Simulation summary

Q: What does PBE+D3 give for cubic dinitrogen tetroxide (NO2) [Im-3]?
A: The formation energy is -0.29 eV/atom.

Q: What does GGA-PBE give for Cs2SiS3 [No. 12]?
A: The magnetic moment is 0.00 μB/atom.

Q: What does r2SCAN+rVV10 give for LiVBr3 [No. 155]?
A: The magnetic moment is 0.00 μB/atom.

Task: estimate the r²SCAN result for EuGe2-type strontium digermanide.
Answer: formation energy -0.57 eV/atom